Calculated properties

Compound; Case; Method; Remark; Result
unsupported 2-cation-layer ZrO2 (010) slab cleaved from the centrosymmetric orthorhombic Pbcn phase; indices defined for lattice constants 5.0, 5.6, 5.2 Å, nothing adsorbed; one-shot HSE06 on r2SCAN+rVV10 orbitals and geometries; "not checked against measurements; the Pbcn crystal isn't quite a minimum; the film left that phase as it relaxed, and what it became depends on the search; the k-mesh can miss a band edge"; "mean IE of the two faces 8.35 eV; mean of the top- and bottom-surface EAs 2.88 eV; calculated bandgap (counting any surface states) 5.46 eV"
freestanding HfO2 membrane with (011) faces and 8 cation layers, derived from the polar oIII polymorph (Pca2_1); polar along c, each face carrying 1 H2O per 37 Å² surface cell; r2SCAN+rVV10; "the same calculation in HSE06 missed its lab check; sensitive to the arrangement of H; the k-mesh can miss a band edge"; "bulk-referenced ionization potential of the positively polarized surface 5.83 eV; depth of the bulk valence band maximum below the vacuum level of the negative polar face 8.22 eV"